DFT results

r2SCAN+rVV10 shifted to the HSE06 gap run on C17H16N4S (No. 2) finished: calculated absorption onset relative to the band gap = 0.06 eV, energy at which direct absorption first reaches 10 per micrometre = 2.58 eV, optical absorption coefficient for vertical transitions at a wavelength of 589 nm = 0.00 per μm, ideal solar cell efficiency for a 0.5 μm thick absorber with direct absorption only = 11.3 %
r2SCAN shifted to the HSE06 gap run on RbRu(HF2)F4 (No. 1) finished: calculated absorption onset relative to the band gap = 1.29 eV, energy at which direct absorption first reaches 10 per micrometre = 6.00 eV, optical absorption coefficient for vertical transitions at a wavelength of 589 nm = 0.00 per μm, ideal solar cell efficiency for a 0.5 μm thick absorber with direct absorption only = 0.4 %
r2SCAN+rVV10 shifted to the HSE06 gap run on LiBaBi (P63/mmc) finished: calculated absorption onset relative to the band gap = 0.11 eV, energy at which direct absorption first reaches 10 per micrometre = 1.90 eV, optical absorption coefficient for vertical transitions at a wavelength of 589 nm = 21 per μm, ideal solar cell efficiency for a 0.5 μm thick absorber with direct absorption only = 28.7 %
r2SCAN+U+rVV10 shifted to the HSE06 gap run on Mn(CO3)(SO4) (P21/m) finished: calculated absorption onset relative to the band gap = 0.32 eV, energy at which direct absorption first reaches 10 per micrometre = 3.32 eV, optical absorption coefficient for vertical transitions at a wavelength of 589 nm = 0.00 per μm, ideal solar cell efficiency for a 0.5 μm thick absorber with direct absorption only = 11.7 %
r2SCAN shifted to the HSE06 gap + spin-orbit coupling run on BiTeI (P63mc) finished: calculated absorption onset relative to the band gap = 0.01 eV, energy at which direct absorption first reaches 10 per micrometre = 1.34 eV, optical absorption coefficient for vertical transitions at a wavelength of 589 nm = 24 per μm, ideal solar cell efficiency for a 0.5 μm thick absorber with direct absorption only = 16.6 %
r2SCAN shifted to the HSE06 gap run on HP-Bi2O3 (P31c) finished: calculated absorption onset relative to the band gap = 0.16 eV, energy at which direct absorption first reaches 10 per micrometre = 3.66 eV, optical absorption coefficient for vertical transitions at a wavelength of 589 nm = 0.00 per μm, ideal solar cell efficiency for a 0.5 μm thick absorber with direct absorption only = 7.2 %
r2SCAN+rVV10 shifted to the HSE06 gap run on RbBa2USe5 (No. 71) finished: calculated absorption onset relative to the band gap = 0.12 eV, energy at which direct absorption first reaches 10 per micrometre = 2.26 eV, optical absorption coefficient for vertical transitions at a wavelength of 589 nm = 2.6 per μm, ideal solar cell efficiency for a 0.5 μm thick absorber with direct absorption only = 24.9 %
r2SCAN+U shifted to the HSE06 gap run on BaVMoO6 (No. 5) finished: calculated absorption onset relative to the band gap = 0.14 eV, energy at which direct absorption first reaches 10 per micrometre = 2.68 eV, optical absorption coefficient for vertical transitions at a wavelength of 589 nm = 0.00 per μm, ideal solar cell efficiency for a 0.5 μm thick absorber with direct absorption only = 9.0 %
r2SCAN+rVV10 shifted to the HSE06 gap run on CuInHfTe2Se (No. 63) finished: calculated absorption onset relative to the band gap = 0.26 eV, energy at which direct absorption first reaches 10 per micrometre = 0.96 eV, optical absorption coefficient for vertical transitions at a wavelength of 589 nm = 29 per μm, ideal solar cell efficiency for a 0.5 μm thick absorber with direct absorption only = 12.3 %
r2SCAN+rVV10 shifted to the HSE06 gap run on TlGaOS (No. 29) finished: calculated absorption onset relative to the band gap = 0.89 eV, energy at which direct absorption first reaches 10 per micrometre = 3.07 eV, optical absorption coefficient for vertical transitions at a wavelength of 589 nm = 0.00 per μm, ideal solar cell efficiency for a 0.5 μm thick absorber with direct absorption only = 6.3 %
r2SCAN+rVV10 shifted to the HSE06 gap run on Y6FeBr10 (No. 2) finished: calculated absorption onset relative to the band gap = 0.13 eV, energy at which direct absorption first reaches 10 per micrometre = 2.45 eV, optical absorption coefficient for vertical transitions at a wavelength of 589 nm = 6.9 per μm, ideal solar cell efficiency for a 0.5 μm thick absorber with direct absorption only = 13.5 %
r2SCAN shifted to the HSE06 gap run on Ca3P2F (C2/c) finished: calculated absorption onset relative to the band gap = 0.29 eV, energy at which direct absorption first reaches 10 per micrometre = 3.08 eV, optical absorption coefficient for vertical transitions at a wavelength of 589 nm = 0.00 per μm, ideal solar cell efficiency for a 0.5 μm thick absorber with direct absorption only = 14.6 %
r2SCAN+rVV10 shifted to the HSE06 gap run on Li4Sm3DyTe8 (R-3m) (remark: 4f levels left out) finished: calculated absorption onset relative to the band gap = 1.25 eV, energy at which direct absorption first reaches 10 per micrometre = 2.70 eV, optical absorption coefficient for vertical transitions at a wavelength of 589 nm = 0.059 per μm, ideal solar cell efficiency for a 0.5 μm thick absorber with direct absorption only = 5.9 %
r2SCAN shifted to the HSE06 gap + spin-orbit coupling run on PbHS (No. 14) finished: calculated absorption onset relative to the band gap = 0.03 eV, energy at which direct absorption first reaches 10 per micrometre = 2.19 eV, ideal solar cell efficiency for a 0.5 μm thick absorber with direct absorption only = 23.1 %
r2SCAN+rVV10 shifted to the HSE06 gap run on AgRuCl4 (No. 2) finished: calculated absorption onset relative to the band gap = 0.13 eV, energy at which direct absorption first reaches 10 per micrometre = 1.64 eV, optical absorption coefficient for vertical transitions at a wavelength of 589 nm = 2.2 per μm, ideal solar cell efficiency for a 0.5 μm thick absorber with direct absorption only = 26.6 %
r2SCAN+rVV10 shifted to the HSE06 gap run on YVS4 (No. 2) finished: calculated absorption onset relative to the band gap = 0.22 eV, energy at which direct absorption first reaches 10 per micrometre = 2.72 eV, optical absorption coefficient for vertical transitions at a wavelength of 589 nm = 0.00 per μm, ideal solar cell efficiency for a 0.5 μm thick absorber with direct absorption only = 12.2 %
r2SCAN+U shifted to the HSE06 gap run on Li2NiGaO4 (No. 10) finished: calculated absorption onset relative to the band gap = 0.42 eV, energy at which direct absorption first reaches 10 per micrometre = 2.33 eV, optical absorption coefficient for vertical transitions at a wavelength of 589 nm = 0.00 per μm, ideal solar cell efficiency for a 0.5 μm thick absorber with direct absorption only = 13.8 %
r2SCAN shifted to the HSE06 gap run on Sr3MgRu2O9 (No. 14) finished: calculated absorption onset relative to the band gap = 0.13 eV, energy at which direct absorption first reaches 10 per micrometre = 2.97 eV, optical absorption coefficient for vertical transitions at a wavelength of 589 nm = 0.00 per μm, ideal solar cell efficiency for a 0.5 μm thick absorber with direct absorption only = 8.6 %
r2SCAN shifted to the HSE06 gap run on CaTiN2 (No. 129) finished: calculated absorption onset relative to the band gap = 0.00 eV, energy at which direct absorption first reaches 10 per micrometre = 3.43 eV, optical absorption coefficient for vertical transitions at a wavelength of 589 nm = 6.1 per μm, ideal solar cell efficiency for a 0.5 μm thick absorber with direct absorption only = 23.7 %
r2SCAN+U shifted to the HSE06 gap run on Ba3ZnW2O9 (No. 5) finished: calculated absorption onset relative to the band gap = 0.72 eV, energy at which direct absorption first reaches 10 per micrometre = 1.71 eV, optical absorption coefficient for vertical transitions at a wavelength of 589 nm = 0.34 per μm, ideal solar cell efficiency for a 0.5 μm thick absorber with direct absorption only = 12.7 %
r2SCAN shifted to the HSE06 gap run on Ca2GaIrO6 (No. 14) finished: calculated absorption onset relative to the band gap = 0.08 eV, energy at which direct absorption first reaches 10 per micrometre = 1.62 eV, optical absorption coefficient for vertical transitions at a wavelength of 589 nm = 28 per μm, ideal solar cell efficiency for a 0.5 μm thick absorber with direct absorption only = 28.0 %
r2SCAN+rVV10 shifted to the HSE06 gap run on Na2SeI6 (R-3) finished: calculated absorption onset relative to the band gap = 0.08 eV, energy at which direct absorption first reaches 10 per micrometre = 2.44 eV, optical absorption coefficient for vertical transitions at a wavelength of 589 nm = 0.00 per μm, ideal solar cell efficiency for a 0.5 μm thick absorber with direct absorption only = 14.0 %
r2SCAN shifted to the HSE06 gap run on K3Sc3TiS8 (No. 166) finished: calculated absorption onset relative to the band gap = 0.08 eV, energy at which direct absorption first reaches 10 per micrometre = 2.73 eV, optical absorption coefficient for vertical transitions at a wavelength of 589 nm = 1.8 per μm, ideal solar cell efficiency for a 0.5 μm thick absorber with direct absorption only = 20.4 %
r2SCAN shifted to the HSE06 gap + spin-orbit coupling run on K2AgBi (No. 63) finished: calculated absorption onset relative to the band gap = 0.30 eV, energy at which direct absorption first reaches 10 per micrometre = 1.78 eV, optical absorption coefficient for vertical transitions at a wavelength of 589 nm = 31 per μm, ideal solar cell efficiency for a 0.5 μm thick absorber with direct absorption only = 24.2 %